Computed values

Task: estimate the DFT (PBEsol) result for a Ca_Ga center in wurtzite gallium nitride (charge -1).
Answer: Ca–N distance to the 3 nearest N neighbors 2.19 Å, Ca–N stretching force constant for the 3 nearest N neighbors 8.4 eV/Å², separation between calcium and its 4th closest neighboring nitrogen atom 2.22 Å and Ca–N stretching force constant for the 4th nearest N atom 7.2 eV/Å²

Task: estimate the PBE0-D3(BJ)/SMD//B3LYP-D4 with no outer waters result for the aqueous conversion of [MoO2(C6H5O2)(OH)(H2O)] (distorted octahedral, singlet, ligand bound by 1 phenolic O and 1 phenolic OH, protonated at coordinated phenolic O) to [MoO2(C6H5O2)(OH)(H2O)2] (octahedral, singlet, ligand bound by 1 phenolic O, protonated at phenolic O) (balanced by liquid water; ligand, in any protonation state: catecholate) (remark: not checked against measurements).
Answer: standard Gibbs free energy change at 25 °C 18.9 kJ mol⁻¹

Q: What does scalar-relativistic LDA give for an isolated pair of neutral F and Cd atoms (lowest electronic state found, classical scattering by the repulsive part of the potential, by centre-of-mass energy) (remark: not checked against measurements)?
A: The elastic momentum-transfer cross section Qm at 100 eV is 3.07 Å², the elastic momentum-transfer cross section Qm at 300 eV is 1.81 Å², the elastic momentum-transfer cross section Qm at 1000 eV is 0.913 Å² and the elastic momentum-transfer cross section Qm at 3000 eV is 0.424 Å².

Task: estimate the RPBE//r2SCAN+rVV10 result for the etch step (*Si)3Si• + F2(g) → (*Si)3SiF + F(g) (the dangling bond taking F from F2) on Si(111) with a monolayer of H (one on each outermost Si atom) (1.15 nm² cell) (remark: r2SCAN+rVV10 missed its lab check on barriers; no saddle was found; other bonds change too; semilocal DFT tends to lower or remove radicals' barriers).
Answer: overall energy barrier (largest increase from any state to a subsequent one, including desorption) 2.96 eV

Task: estimate the RPBE//rev-vdW-DF2 result for a layer of Pt adatoms on the Pt(111) surface (1.29 nm² cell) (remark: not checked against measurements).
Answer: adsorbate formation energy averaged over the layer, 0.8 nm⁻², taking Pt(s) as the zero of energy for Pt 1.03 eV, adsorbate formation energy averaged over the layer, 14.8 nm⁻², taking Pt(s) as the zero of energy for Pt 0.03 eV and adsorbate formation energy averaged over the layer, 16.3 nm⁻², taking Pt(s) as the zero of energy for Pt 0.03 eV

Task: estimate the transition-state theory on rev-vdW-DF2//r2SCAN+rVV10 result for the reaction Hf(NMe2)4 → C8H23HfN4* + H* (by C-H scission; Hf(NMe2)4 = tetrakis(dimethylamido)hafnium) at a full inhibitor layer of ethanol (bound by EtOH → C2H5O* + ½ H2; 5.9 per nm²) on clean molybdenum (110) surface (1.54 nm² cell, gas at 10 Pa) (remark: not checked against measurements; an unconfirmed saddle; with estimated vibrations).
Answer: Arrhenius activation energy at 250 °C, relative to the adsorbed state 1.61 eV, log10 of the rate constant from the adsorbed state in s⁻¹ at 250 °C -6.4, common logarithm of the rate coefficient for the reverse process (per second) at 250 °C 5.1 and log10 of the reactive uptake coefficient at 250 °C -21.2

Q: What does r2SCAN+rVV10 give for a free-standing (101) film of 8 cation layers cut from polar orthorhombic (Pca21) Hf0.5Zr0.5O2 (polar axis c, Hf and Zr in alternate planes, with 1 × (O²⁻ added on the positive face and O²⁻ taken off on the negative face) per 37 Å² cell) (remark: not checked against measurements; it may have no barrier to the lower form; only metastable)?
A: The average cation Bader charge in cation layer 7 (counted from the positive polar surface) is 2.65 e and the average cation Bader charge in cation layer 8 (counted from the positive polar surface) is 2.58 e.

Q: What does DFT (r2SCAN) give for an In atom (neighbours O at 2.11, 2.13, 2.14, 2.17, 2.24 and 2.26 Å; nearest metal In at 2.98 Å; 3.39 Å from the defect) at interstitial H (charge 0; as H on metal; nearest metals Zn at 1.7 Å, Zn at 2.3 Å, Zn at 2.9 Å, Ga at 3.1 Å and In at 3.4 Å) in a-InGaZnO₄ (low density, 5.24 g/cc) (remark: a learned potential made the glass; this method's Ga and In couplings were 30 to 70% too small in two measured radicals; the isotropic part lacks core polarization; this form is never the stable one in HSE06)?
A: The a_iso(¹¹⁵In) is -23.4 MHz, the ¹¹⁵In A-tensor principal value (smallest by absolute value) is -23.0 MHz, the intermediate-magnitude principal value of the ¹¹⁵In hyperfine tensor is -23.6 MHz and the principal value of A(¹¹⁵In) with the largest magnitude is -23.8 MHz.

Q: What does scalar-relativistic LDA give for an isolated pair of neutral O and Na atoms (lowest electronic state found, classical scattering by the repulsive part of the potential, by centre-of-mass energy) (remark: not checked against measurements)?
A: The elastic momentum-transfer cross section Qm at 100 eV is 1.62 Å², the elastic momentum-transfer cross section Qm at 300 eV is 0.859 Å², the elastic momentum-transfer cross section Qm at 1000 eV is 0.377 Å² and the elastic momentum-transfer cross section Qm at 3000 eV is 0.140 Å².

Task: estimate the scalar-relativistic r2SCAN result for the Sn–Ir pair (neutral atoms, isolated) (lowest electronic state found, spin-unrestricted).
Answer: difference between the numbers of majority- and minority-spin electrons at 1.1 Å 1, difference between the numbers of majority- and minority-spin electrons at 1.2 Å 1, difference between the numbers of majority- and minority-spin electrons at 1.3 Å 1, difference between the numbers of majority- and minority-spin electrons at 1.4 Å 1, difference between the numbers of majority- and minority-spin electrons at 1.5 Å 1 and difference between the numbers of majority- and minority-spin electrons at 1.6 Å 1

Q: What does a collision-limit estimate on ωB97M-V//PBE0-D3(BJ) with Lindemann falloff give for the gas-phase reaction SiCl3OH → SiCl3O + H (remark: not checked against measurements)?
A: The log10 of the upper-bound first-order rate constant (s⁻¹) at 300 °C under 100 Pa of N₂ is -30.0.

Q: What does PBE0-D3(BJ) give for gaseous GaCl?
A: The Ga-Cl bond distance, center to ligand is 2.215 Å, the q_IAO of the central Ga is 0.38 e and the Bader charge of the central Ga atom is 0.66 e.

Q: What does HSE06 ΔSCF on r2SCAN+rVV10 geometries give for a surface Si atom (bonded to O and 2 C, and to Cl of the adsorbate; 1.3 Å below the adsorbate-free surface's top heavy atom) beside reacted Cl2 (split into CH3Cl (with CH3 from the slab, with no bond to the surface) and Cl (on Si)) on α-cristobalite SiO₂ (101) with a trimethylsiloxy grafting density of 2.4 nm⁻² and a surface OH density of 2.4 nm⁻² (coverage 0.61 per nm²) (remark: its lab check passed, but had no case like this; one of several forms of this termination; other products may be lower)?
A: The Si 2p3/2 BE (vs. E_vac of the adsorbate-free surface, one-point calibration to experiment) is 106.62 eV and the Si 2p3/2 binding energy shift relative to the substrate peak is -1.25 eV.

Task: estimate the r2SCAN+rVV10 result for one W adatom on free-standing monolayer 1T-PtSe₂ with one Pt vacancy (remark: not checked against measurements; the atom pulls one of the sheet's from its place; the atom falls into the opening, which then holds it; a hop in from further out wasn't calculated).
Answer: top-to-bottom penetration barrier (Eb) from the as-landed adsorbed state 0.00 eV

Task: estimate the DFT (PBEsol) result for amorphous MoSi2 (melt-quenched) (remark: a learned potential made the glass).
Answer: characteristic distance from Mo to its nearest Mo neighbour 3.03 Å, typical Mo-to-nearest-Si distance 2.45 Å and characteristic distance from Si to its nearest Si neighbour 2.45 Å

Task: estimate the r2SCAN+rVV10 result for a 2-atom Ni cluster on TiN(111), with a full layer of O in the places of the next N (remark: an idealized termination; this method missed its lab check; reactions weren't searched for, so a lower one may exist).
Answer: energy difference E(surface bonds broken) − E(lowest intact form) -0.18 eV

Task: estimate the r2SCAN+rVV10 result for C₂H₄ on Si₀.₅Ge₀.₅(100)-(2×1):H, one H on every dimer atom (coverage 0.82 per nm², intact) (remark: not checked against measurements; one random arrangement of the alloy; at best metastable, as a reacted form is lower in r2SCAN+rVV10).
Answer: binding energy to the surface (negative if bound) -0.17 eV

Task: estimate the DFT (r2SCAN) result for an isolated Zn atom dissolved in a-SiOₓ of composition x = 1.75 (charge +2, mean over cells' lowest sites) (remark: this method missed its lab check; the glass is a bond-switching model).
Answer: nearest-neighbor distance of Zn 1.94 Å

Task: estimate the r2SCAN+rVV10 result for a freestanding Ga₂O₃ membrane with (010) faces and 10 cation layers, taken from the β polymorph (C2/m) (indexed on a 12.2 × 3.0 × 5.8 Å cell, with 2 NH3 taken up on each face per 69 Å² cell) (remark: not checked against measurements).
Answer: average nearest-neighbour bond length in cation plane 1 counted inwards from the surface (mean of upper and lower faces) 1.878 Å, average nearest-neighbour bond length in cation plane 2 counted inwards from the surface (mean of upper and lower faces) 1.927 Å, average nearest-neighbour bond length in cation plane 3 counted inwards from the surface (mean of upper and lower faces) 1.919 Å, average nearest-neighbour bond length in cation plane 4 counted inwards from the surface (mean of upper and lower faces) 1.930 Å and average nearest-neighbour bond length in cation plane 5 counted inwards from the surface (mean of upper and lower faces) 1.928 Å

Task: estimate the r2SCAN-D4/SMD//B3LYP-D4 with no outer waters result for the aqueous equilibrium [Cr(H2O)6]³⁺ + C3H4N2 ⇌ [Cr(C3H4N2)(H2O)5]³⁺ + H2O (ligand, in any protonation state: imidazole) (remark: the same calculation in ωB97M-V/SMD missed its lab check; the method's mean absolute error on like measurements is 8.8 log units).
Answer: log10 of the stability constant at 25 °C 6.6

Q: What does r2SCAN+rVV10 give for the reaction Si-C + HF → Si-F + H-C of one molecule with one Si-C bond in organosilicate glass (SiCOH) with 25% of its bridges as Si-CH₂-Si (Si₃₂C₁₆O₄₈H₃₂ model) (at one 1.86 Å bond picked as typical, with the attacked Si bonded to 2 O and 2 C, and the leaving C to 2 H and 2 Si at angles of 107°, 110° and 115° to the bond) (remark: barely checked against measurements; the glass is a bond-switching model; probably about 0.2 eV too low, to judge by coupled cluster on molecules)?
A: The barrier height ΔE‡ relative to the infinitely separated molecule and glass is 1.50 eV and the reaction barrier measured from the molecule's most stable state beside the bond is 2.03 eV.

Q: What does r2SCAN+rVV10//rev-vdW-DF2 give for IrF adsorbed on Ir(111) precovered with 3.9 C per nm² (1.03 nm² cell) (remark: the same calculation in rev-vdW-DF2 missed its lab check on clean surfaces; the search may have missed a lower arrangement of the layer)?
A: The formation energy, ΔE_form, using solid Ir, HF gas and H₂ gas as references is 0.64 eV and the weakening of adsorption relative to the clean surface (positive if weaker) is -0.02 eV.

Task: estimate the r2SCAN+rVV10 result for a rearranged form of amorphous Si3N4 with NH2 and NH, after adsorbing 5.2 HF per nm² (1.16 nm² cell) (remark: a rebuilt layer, which a real surface needn't reach; one patch of a glass that a learned potential made).
Answer: mean net atomic charge (Bader) of added H with 1 N neighbors 0.40 e and mean H-N bond distance for added H coordinated to 1 N 1.012 Å

Q: What does HISS give for a N_O center in baddeleyite-type hafnium oxide (on the O site with 3 Hf neighbours at a mean 2.08 Å, net spin 1 μB at charge +2 and 0 μB at charge +1, in a metastable form at charge +2) (remark: one charge is never the lowest (negative U); such values missed their lab check)?
A: The luminescence band width at 0 K for capture of an electron by the defect with charge +2 is 0.60 eV.